PBEsol gives a neutral La-on-Ca antisite defect in calcium lanthanum selenide Ca₂LaSe₃ [P3̄m1] (cell size N_atoms = 24) a density of states within about 0.4 eV of the Fermi level of 0.310 states/eV per atom. HSE06 gives the (110) surface plane of titanium gallium germanide Ti₂GaGe₃ [Amm2] (film 7.7 angstroms in thickness) a calculated band gap of 0.00 eV. HSE06 predicts that Fe6Ga2B [P-62m] (remark: doubtful) has a volume of 12.0 Å³ per atom. PBEsol gives a substitutional Ni impurity at the Pt site in fct CoPt (1/16 substitution) a lattice constant a of 2.647 Å, a lattice constant c of 3.659 Å, a mean distance from the doped site to its 12 nearest neighbours of 2.582 Å and a change in volume per atom of -1.098 %. PBEsol predicts that a neutral missing Al atom in aluminum tin oxide Al₂SnO₅ [Cmcm] (cell size N_atoms = 48) has a calculated gap between filled and empty levels of 0.211 eV. vdW-DF2 predicts that a substitutional Se impurity at the Al site in ScAlO₃ perovskite (1/8 substitution) has a net spin moment of the cell of 1 μB and a largest spin moment on one atom of 0.427 μB. r²SCAN gives a Mo₂GaC MAX phase(101̄0) slab (film 10.5 angstroms in thickness) a surface energy of 2.70 J/m². WC predicts that W substituting for Nb in NbIr3 [Pm-3m] (1 in 8) has a density of states within about 0.4 eV of the Fermi level of 0.417 states/eV per atom. TM gives a neutral missing As atom in strontium scandium arsenide SrScAs [P4/nmm] (cell size N_atoms = 48) a density of states within about 0.4 eV of the Fermi level of 0.937 states/eV per atom. HSE03 gives a substitutional C impurity at the N site in Ti₄BN₂ [Cmcm] (1/12 substitution) a density of states within about 0.4 eV of the Fermi level of 0.350 states/eV per atom. r2SCAN+D3(BJ)-ATM+SOC gives a substitutional W impurity at the Nb site (next to 4 C and 1 N) in Zr₂Nb₂CN [P4mm] (1/8 substitution) a density of states within about 0.4 eV of the Fermi level of 0.634 states/eV per atom. EV93 gives a two-dimensional crystal of ZrTeS₄ [P2/m] (2-layer-thick film) an electron affinity of 4.32 eV. r2SCAN+SOC gives a substitutional Ta impurity at the Hf site in hafnium zinc nitride Hf₃Zn₃N [Fd3̄m] (1/12 substitution) a density of states within about 0.4 eV of the Fermi level of 0.534 states/eV per atom. HSE06 predicts that ordered Sn₀.₁₈₇₅Si₀.₃₁₂₅Ge₀.₅ [Pm] has a calculated widest gap near the Fermi level of 0.442 eV and a calculated gap between filled and empty levels of 0.442 eV. r²SCAN gives the Hf-Zr-Ir-W compound HfZrIr₃W [R3m] a density of 16.73 g/cm³, a mean distance to the nearest neighbour of 2.706 Å, a lattice constant a of 5.351 Å, a lattice constant c of 12.37 Å, a mean distance from W to its 6 nearest neighbours of 2.576 Å and a mean distance from Ir to its 6 nearest neighbours of 2.642 Å. v2-sregTM gives GaB₄P₅ [R3m] (remark: doubtful: the average over energy may be far from the value at the Fermi level itself, and can even change the other way) a density of states within about 0.4 eV of the Fermi level of 0.079 states/eV per atom.